{"formula": "GaN", "sg": "P63mc, #186", "case": "N-site O at a full basal ⟨a⟩ screw dislocation, Burgers vector 1/3⟨11-20⟩, line along ⟨11-20⟩, core structure: shuffle set, in the middle of a six-membered ring, one defect per 12.7 Å of line", "xc": "dielectric-dependent r2SCAN hybrid on r2SCAN geometries", "remark": "the same calculation in r2SCAN missed its lab check in Si", "defect–dislocation binding energy for q = +1, positive for attraction [eV]": 0.74}